amorphous InGaZnO4 of low density (5.24 g/cm³), O atom (bonded to 3 In; 3.95 Å from the defect) at an O vacancy holding one H (charge -1; as H on metal; the missing O was bonded to 2 In and 1 Ga; nearest metals In at 1.6 Å, In at 2.0 Å, In at 2.9 Å, In at 3.5 Å and Ga at 3.5 Å); DFT (r2SCAN) (remark: such values missed their lab check; a learned potential made the glass; metals trap two of the electrons, and in HSE06 such forms are almost never as stable as charge +1); C_Q (e²qQ/h) of ¹⁷O 3.62 MHz; η (EFG) 0.26
charge-compensated Fe-doped tetragonal ZrO₂ (P42/nmc) with Fe on 18.8% of cation sites and vacancies on 4.69% of O sites, no applied stress, one SQS realization with cell contents Zr₂₆Fe₆O₆₁; r²SCAN+rVV10 (remark: the tetragonal cell is distorted, and is tetragonal only on average; an electronic state is unsure); volume per cation 32.97 Å3; total magnetization of the cell, spin only, initialized ferromagnetically 30 μB
IrSi (space group Pnma, No. 62), random substitution of iridium by silicon, 24% of Ir sites, equivalent to 12.0 per 100 total lattice sites; r²SCAN on PBEsol geometries (remark: a cell changed shape, which a film might not allow); rough proportion of the projected density of states (PDOS) at the Fermi energy due to silicon 27 %; rough proportion of the projected density of states (PDOS) at the Fermi energy due to iridium 73 %
aqueous oxidation of the Si-H bond of Si(NH2)3-H (a cluster model of hydrogen-rich nitride or polysilazane) by H2O2, reactants plus 3 explicit H2O, etchant conc. 1 M, multistep oxidative route; ωB97M-V/C-PCM//B3LYP-D4 (remark: this method missed its lab check; probably overstates the barrier, as another protonated group would leave first); overall free-energy barrier ΔG‡ (25 °C, largest climb from the reactants or any earlier minimum) 71.8 kJ/mol; log10 of the per-bond transition state theory rate in s⁻¹ at 25 °C in 1 M etchant 0.2